Simulation summary

r2SCAN molecular dynamics gives a recoiling N atom in hexagonal gallium nitride (GaN) [P6₃mc, no. 186] (wurtzite lattice, 4 Ga nearest neighbours, simulation cell of 192 atoms at 0 K, initial velocity at roughly 3° to [112̄0] and 38° to the direction towards a bonded neighbour, along a line passing 0.2 Å from the N atom 3.2 Å in front) a max. PKA displacement (E_PKA = 11.9 eV) of 1.87 Å, a max. PKA displacement (E_PKA = 15.7 eV) of 2.79 Å and a max. PKA displacement (E_PKA = 17.2 eV) of 3.48 Å.